DFT results

RPBE//r2SCAN+rVV10 gives the reaction GeH2(g) → GeH2* (addition to dangling bonds; the Ge atom bridges the two sites) at the two atoms of one dimer (bare Si and bare Si) on otherwise H-covered Si(001)-2×1 (2.36 nm² cell) (remark: not checked against measurements; one of the step's bonds has already formed) an adsorption energy before reaction (negative if bound) of -1.31 eV.